β-Si3N4(0001) with 6.0 OH and 6.0 NH per nm², carrying the product of O-H* + RuCpEt(CO)2 → O-Ru(C5H5)(CO)2* + C2H6, reaction Ru(C5H5)(CO)2* + H2 → RuH(C5H5)(CO)2* + H* (with that H on an atom that held the fragment), 1.50 nm² cell, gas at 10 Pa by transition-state theory on ωB97M-V//r2SCAN+rVV10 (remark: not checked against measurements; the slab has a lower form) -> Arrhenius Ea of the reaction from the adsorbed state at 250 °C 1.45 eV, log10 of the rate constant from the adsorbed state in s⁻¹ at 250 °C -2.6, log10 of the fraction of impinging molecules that react at 250 °C -15.3
amorphous SiO2 with 4.1 OH per nm², reaction O-H* + Ru(acac)2(CO)2 → O-Ru(acac)(CO)2* + Hacac (Ru(acac)2(CO)2 = bis(acetylacetonato)dicarbonylruthenium) at a full inhibitor layer of bis(dimethylamino)dimethylsilane (bound by SiMe2(NMe2)2 + H* → SiC4H12N* + C2H7N; 2.1 per nm²), 1.45 nm² cell by ωB97M-V//r2SCAN+rVV10 (remark: not checked against measurements; one patch of a glass that a learned potential made; the slab has a lower form; the top may be a constrained point on the way into the layer) -> ETS relative to the separated reactants 0.78 eV, transition-state energy difference between the inhibited and uninhibited surfaces (inhibited − uninhibited, each at its best site) 1.01 eV
Si(100)-(2×1), with one H on each dimer atom, carrying the product of RuO4 → RuO3* + O* (with further changes of bonds, opening one of the surface's Si-Si bonds, with one of its O inserted into a bond of the surface), reaction RuO(μ-O)2* + H2 → RuH(OH)(μ-O)2*, 1.18 nm² cell by optB88-vdW//r2SCAN+rVV10 (remark: not checked against measurements; its electronic state is in doubt; the precursor's own reaction is doubtful; the reference surface relaxed to a lower form; the surface rearranged as it relaxed) -> activation barrier from the adsorbed state 0.22 eV, ETS relative to the separated reactants 0.13 eV, max ΔE‡ from a minimum on the path 1.22 eV
bare cubic-phase TaN(100) with a distortion, MoCl5 adsorbed, 1.54 nm² cell, gas at 10 Pa by transition-state theory on rev-vdW-DF2//r2SCAN+rVV10 (remark: not checked against measurements; a structure isn't fully relaxed; includes a rearrangement of the surface; its electronic state is in doubt; the ideal slab's distortion is peculiar to this cell) -> log10 θeq of the intact molecule at 250 °C, neglecting reactions 0.0
amorphous HfO2 with 6.7 F per nm², reaction [C2H6N]* + MoCl5 → Cl* + [C2H6N]MoCl4 at a full inhibitor layer of (dimethylamino)trimethylsilane (bound by SiMe3(NMe2) + F* → C2H6N* + SiC3H9F; 2.5 per nm²), 1.19 nm² cell by HSE06-D3(BJ)//r2SCAN+rVV10 (remark: not checked against measurements; an unconfirmed saddle; one patch of a glass that a learned potential made; the slab has a lower form) -> ETS relative to the separated reactants -0.81 eV, activation barrier from the adsorbed state 0.41 eV
bare Mo(110) slab, reaction Mo(CO)6 → Mo(CO)5* + CO* at a full inhibitor layer of (dimethylamino)trimethylsilane (bound by SiMe3(NMe2) → SiC5H14N* + ½ H2; 2.0 per nm²), 1.54 nm² cell, gas at 10 Pa by transition-state theory on r2SCAN+rVV10 (remark: not checked against measurements; from a constrained structure, not a true saddle; the inhibitors move aside, over an unknown barrier; the rate leaves out the wait in a deeper state, so may be far too fast; the top may be a constrained point on the way into the layer; with estimated vibrations) -> log10(k_rev/s⁻¹) at 250 °C -31.1, log10 of the fraction of impinging molecules that react at 250 °C -9.2
bare Ru(0001) slab, reaction Hf(NMe2)4 → Hf(NMe2)3* + NMe2* (Hf(NMe2)4 = tetrakis(dimethylamido)hafnium) at a full inhibitor layer of butylsilane (bound by SiH3(nBu) → SiC4H10* + H2; 6.3 per nm²), less one molecule per cell,, 1.57 nm² cell by optB88-vdW//r2SCAN+rVV10 (remark: not checked against measurements; a surface atom is drawn up, over an unknown barrier; from a constrained structure, not a true saddle; the reference layer relaxed to a lower form) -> ETS relative to the separated reactants 5.94 eV, activation barrier from the adsorbed state 6.78 eV, transition-state energy difference between the inhibited and uninhibited surfaces (inhibited − uninhibited, each at its best site) 8.50 eV
bare Cu(111) slab, reaction [C6H6N]* + Hf(MeCp)2Me2 → Me* + [C6H6N]Hf(MeCp)2Me (Hf(MeCp)2Me2 = dimethylbis(methylcyclopentadienyl)hafnium) at a full inhibitor layer of aniline (bound by aniline → C6H6N* + ½ H2; 5.4 per nm²), 1.48 nm² cell by optB88-vdW//r2SCAN+rVV10 (remark: not checked against measurements; a surface atom is drawn up, over an unknown barrier; an inhibitor lifts off the surface, over an unknown barrier; an unconfirmed saddle) -> ETS relative to the separated reactants 0.88 eV, activation barrier from the adsorbed state 1.57 eV